First-principles data

Compound & Symmetry & System & Functional & Remark & Result \\
\hline
delafossite LaCuO2 & R-3m & V substituting for Cu, 1 in 8 & DFT-LDA & doubtful: differences from other cells or methods may come from unequal k-meshes, smearings or other settings & maximum local spin moment 2.137 μB \\
Sc6SbAs3S2 & P-1 & neutral N interstitial, 36-atom cell, from the pure elements & rev-vdW-DF2 & doubtful: it includes the strain energy of another functional's geometry & E$_f$ 0.4 eV \\